Cr₃GaN (P-4m2, tetragonal), neutral Cr vacancy, lattice site 1a (0 0 0), μ_Cr at the Cr-rich limit
functional: r2SCAN
formation energy without structural relaxation: 1.01 eV
change in total magnetic moment: 3.8 μB

As₈Se₃ (R-3m, rhombohedral), neutral As vacancy, Wyckoff 6c, x = 0, y = 0, z = 0.36, arsenic-rich
functional: r2SCAN+rVV10
formation energy without structural relaxation: 0.54 eV

CaAl₂S₄ (Fddd, orthorhombic), neutral Al vacancy, 32h position, fractional coordinates 0.08, 0.3, 0.25, under aluminum-rich conditions
functional: r2SCAN
formation energy without structural relaxation: 7.00 eV
change in total magnetic moment: 1 μB

Tb7FeI12 (R-3), neutral I vacancy, site 18f at 0.02 0.59 0.16, I-rich
functional: r2SCAN+rVV10
formation energy without structural relaxation: 3.46 eV
change in total magnetization ΔM (4f moments not counted): -1 μB

Ti₉Se₂ (Pbam, orthorhombic), neutral Ti vacancy, 4g (0.22, 0.21, 0), titanium-rich growth
functional: r2SCAN
formation energy without structural relaxation: 1.82 eV
change in total magnetic moment: 0.1 μB

alpha-Ca₂P₂O₇, neutral O vacancy, Wyckoff position 4e at (0.33, 0.59, 0.57), O-rich limit
functional: r2SCAN
formation energy without structural relaxation: 5.47 eV
change in total magnetic moment: 0.0 μB

olivine-type Ca₂SiS₄, neutral S vacancy, Wyckoff 4c, x = 0.05, y = 0.25, z = 0.72, sulfur-rich
functional: r2SCAN
formation energy without structural relaxation: 3.86 eV
change in total magnetic moment: 0.0 μB

LiN3 (C2/m), neutral Li vacancy, Li-rich
functional: r2SCAN
formation energy without structural relaxation: 4.63 eV
change in total magnetic moment: 1 μB

CsAgNpS3 (Cmcm), neutral Cs vacancy, Cs-rich
functional: r2SCAN+rVV10
formation energy without structural relaxation: 4.08 eV
change in total magnetic moment: -1 μB

simple cubic Bi (Pm-3m, cubic), neutral vacancy, Bi-rich
functional: r2SCAN+rVV10
formation energy without structural relaxation: 1.00 eV

Ta₂V₃Si (P6₃/mmc, hexagonal), neutral Si vacancy, Si-rich
functional: r2SCAN
remark: ends as V on Si's site beside a vacancy of V
formation energy without structural relaxation: 4.60 eV
change in total magnetic moment: 0.0 μB

AuCu3-type YbIn₃, neutral Yb vacancy, Yb-rich
functional: r2SCAN
formation energy without structural relaxation: 2.45 eV
change in total magnetic moment: 0.0 μB

Cu5Si2S7 (Cc), neutral S vacancy, site 4a at 0.04 0.33 0.8, S-rich
functional: r2SCAN
formation energy without structural relaxation: 3.47 eV
change in total magnetic moment: 0.0 μB

TiSn7O16 (Immm), neutral O vacancy, site 4e at 0.3 0 0, O-rich
functional: r2SCAN
formation energy without structural relaxation: 5.01 eV
change in total magnetic moment: 0.0 μB

pyrochlore Gd₂Sn₂O₇, neutral Sn vacancy, Sn-rich
functional: r2SCAN
formation energy without structural relaxation: 13.10 eV
change in total magnetic moment: 0.0 μB

ZrMoGe (Pnma, orthorhombic), neutral Zr vacancy, Zr-rich
functional: r2SCAN
formation energy without structural relaxation: 3.88 eV
change in total magnetic moment: 0.0 μB

LiBiF4 (I41/a), neutral Li vacancy, Li-rich
functional: r2SCAN
formation energy without structural relaxation: 6.96 eV

ordered inverse spinel Zn₂SnO₄ (P4₁22, tetragonal), neutral Sn vacancy, Sn-rich
functional: r2SCAN
formation energy without structural relaxation: 11.76 eV
change in total magnetic moment: 2 μB

Li₃NbO₄ (I-43m, cubic), neutral O vacancy, Wyckoff 8c, x = 0.11, y = 0.11, z = 0.11, oxygen-rich
functional: r2SCAN
formation energy without structural relaxation: 6.15 eV
change in total magnetic moment: 0.0 μB

CaIrF₆ (R-3, rhombohedral), neutral Ca vacancy, Ca-rich
functional: r2SCAN
formation energy without structural relaxation: 10.51 eV
change in total magnetic moment: 2 μB

chalcopyrite AgGaSe₂ (I-42d, tetragonal), neutral Se vacancy, Se-rich
functional: r2SCAN
formation energy without structural relaxation: 3.64 eV
change in total magnetic moment: 0.0 μB

LaCo₂AsN (Cmcm, orthorhombic), neutral N vacancy, N-rich
functional: r2SCAN
formation energy without structural relaxation: 2.34 eV
change in total magnetic moment: 0.6 μB

BaSrTa2O7 (Immm), neutral Ta vacancy, Ta-rich
functional: r2SCAN
formation energy without structural relaxation: 20.15 eV
change in total magnetic moment: 1 μB

Sc₅Si₃ (P6₃/mcm, hexagonal), neutral Si vacancy, Si-rich
functional: r2SCAN
formation energy without structural relaxation: 3.30 eV

YB₂C (Pbam, orthorhombic), neutral B vacancy, 4h position, fractional coordinates 0.15, 0.47, 0.5, under boron-rich conditions
functional: r2SCAN
formation energy without structural relaxation: 3.10 eV

TlTaOBr₂Cl₂ (C2, monoclinic), neutral Tl vacancy, Tl-rich
functional: r2SCAN+rVV10
formation energy without structural relaxation: 3.03 eV

gamma2-Mn₅Al₈ (R3m, rhombohedral), neutral Al vacancy, lattice site 3a (0 0 0.54), μ_Al at the Al-rich limit
functional: r2SCAN
formation energy without structural relaxation: 1.02 eV
change in total magnetic moment: 1 μB

alpha-SnO, neutral O vacancy, O-rich
functional: r2SCAN+rVV10
formation energy without structural relaxation: 4.35 eV
change in total magnetic moment: 0.0 μB

Y₂Ir₃Si₅ (Ibam, orthorhombic), neutral Ir vacancy, lattice site 4a (0 0 0.25), μ_Ir at the Ir-rich limit
functional: r2SCAN
formation energy without structural relaxation: 3.23 eV
change in total magnetic moment: 0.0 μB

BaSr₂GaO₄F (I4/mcm, tetragonal), neutral F vacancy, F-rich
functional: r2SCAN
formation energy without structural relaxation: 6.90 eV
change in total magnetic moment: 1 μB

Mn5Ge2 (Ibam), neutral Mn vacancy, site 4a at 0 0 0.25, Mn-rich
functional: r2SCAN
formation energy without structural relaxation: 0.67 eV
change in total magnetic moment: 0.1 μB

Cr3Si-type V₃Pt, neutral vanadium vacancy, V-rich
functional: r2SCAN
formation energy without structural relaxation: 2.77 eV
change in total magnetic moment: 2 μB